Simulation summary

crystal  symmetry  case  theory  remark  result
WGa$_4$  Im-3m  Nb substitutional on W, 1 out of 5  LDA  -  computed energy gap between occupied and unoccupied states 0.000 eV
Bi$_5$SbTe$_4$S$_5$  Cm  -  rev-vdW-DF2  doubtful: the gap is so narrow that the bands may be inverted  m$_h$* (harmonic average over directions) 0.676 mₑ
ordered Mg$_{0.5}$Zn$_{0.5}$O  Pmma  (100) facet, 6.4 Å thick layer  HSE  -  ionization energy 6.02 eV
HfAsP  P4/nmm  (100) facet, 14.3 Å thick layer  GGA-PBEsol  -  work function φ 4.31 eV
In$_4$AlP$_4$As  Imm2  -  r²SCAN  -  lattice constant a 4.134 angstrom; unit-cell edge length b 4.144 angstrom; lattice parameter c 29.33 angstrom
Hf5TiPdSb  Pmm2  -  r²SCAN  -  DOS near E$_F$ (about ±0.4 eV) 0.921 states/eV per atom; arithmetic mean of the Voigt and Reuss shear moduli 58.29 GPa; VRH Young's modulus 151.3 GPa; ΔE$_{mix}$ vs. Pm-3 Ti$_6$PdSb and Pm-3 Hf$_6$PdSb 14.22 meV/atom; isotropic Poisson ratio (VRH) 0.298; aggregate compressional wave velocity V$_P$ 4.088 km/s
Mg4As2N  Fmmm  -  vdW-DF3-opt2  -  computed electronic band gap 0.00 eV
InGaAlAs$_3$  C2  neutral Ga antisite on the As site (next to 2 Al, 1 Ga and 1 In), vs. pure elements, 36 atoms/cell  GGA-PBEsol  -  energy of formation 2.28 eV